crystal & case & theory & remark & result \\
\hline
amorphous SiO$_2$ with a methylated surface, used as a model of SiOCH, having 2.8 Si-CH$_3$ and 1.4 OH per square nanometer & reaction O-H* + Ru(acac)2(CO)2 → O-Ru(acac)(CO)2* + Hacac (Ru(acac)2(CO)2 = bis(acetylacetonato)dicarbonylruthenium), 1.45 nm² of surface per supercell & r²SCAN+rVV10 & this method missed its lab check on barriers; one patch of a glass that a learned potential made; the slab may have a lower form & ΔE‡ (from the adsorbed state) 1.28 eV; energy of the transition state with respect to the separated reactants 0.20 eV \\
clean Si(001)-2×1 with rebonded SB steps & reaction SiCl2(g) → SiCl2* (addition to dangling bonds; the Si atom bridges the two sites) at two neighbouring rebonded atoms at a step's foot (bare Si and bare Si), 4.73 nm² cell & r²SCAN+rVV10 & this method missed its lab check on barriers; no saddle was found; the steps were kept buckled, though a level form with spins is lower in some methods & activation barrier relative to the start of the reaction pathway 0.00 eV \\